Calculated properties

When V2Nb2Ti3N7 (space group R3m) is calculated with PET-MAD-S 1.6 (machine-learned potential), the B0 is 271 GPa. When IrFeMoGe (space group R3m) is calculated with PBEsol, the D(E) averaged from about 0.4 eV below to about 0.4 eV above EF is 0.990 states/eV per atom and the largest atomic spin magnetic moment is 2.407 Bohr magnetons. When ZnRh3Ca2 (space group R-3m) (+2% [0001] uniaxial strain) is calculated with SOGGA, the D(E) averaged from about 0.2 eV below to about 0.2 eV above EF is 0.975 states/eV per atom, the total energy per atom referenced to zero strain is 3.488 meV atom⁻¹ and the σ (uniaxial, tension positive) is 3.209 GPa. When SrCu2O3 (space group Pmmn) (-2% uniaxial strain along [001]) is calculated with BLYP, the cell volume per atom is 14.2 Å³/atom.